With DFT (LDA), we obtain for MgGeZn2SO3 [Pmm2] (remark: doubtful: the cell and its end members may not have kept one structure) a mixing enthalpy with respect to Pmm2 MgGeZn2O4 and Pmm2 MgGeZn2S4 of 35.78 meV per atom.